Cu2NiIn [P4/mmm] / PBEsol / density of electronic states g(E) within roughly 0.2 eV on either side of the Fermi level: 0.485 states/eV per atom / average Fermi velocity: 5.883 10⁵ m/s / shear modulus (VRH average): 51.28 GPa / Young's modulus (Voigt–Reuss–Hill average): 138.0 GPa / elastic stiffness c11: 186.5 GPa / elastic stiffness c12: 144.0 GPa
CdSn2ZnO4 [Pm] / DSH / calculated band-gap energy: 1.62 eV